First-principles data

BHf4In2N (space group P-3m1) by r2SCAN meta-GGA => elastic stiffness constant C11 250 GPa, elastic stiffness constant C12 77.3 GPa, elastic stiffness constant C13 66.6 GPa, elastic stiffness constant C33 245 GPa, elastic stiffness constant C44 85.9 GPa, elastic stiffness constant C14 0.9 GPa